At the r²SCAN with semicore states level, an O atom (bonded to 2 In, 1 Ga and 1 Zn at 1.85 to 2.47 Å) in low-density non-crystalline InGaZnO4 (mass density 5.53 g/cm³) (non-defective cell, melt-quench realization 3) (remark: such values missed their lab check; a learned potential made the glass) shows an electric quadrupole coupling constant C_Q of the O-17 nucleus of 5.05 MHz.

At the HSE06 on r²SCAN geometries level, an O atom (bonded to 1 In, 1 Ga and 1 Zn; 3.70 Å from the defect) at an O vacancy (charge 0; the missing O was bonded to 1 In, 1 Ga and 1 Zn; nearest metals Ga at 1.4 Å, In at 1.8 Å, Zn at 2.0 Å, In at 3.6 Å and In at 3.8 Å) in amorphous In-Ga-Zn oxide (In:Ga:Zn = 2:1:1) (remark: such values missed their lab check; a learned potential made the glass) shows an electric quadrupole coupling constant C_Q of the O-17 nucleus of 4.30 MHz.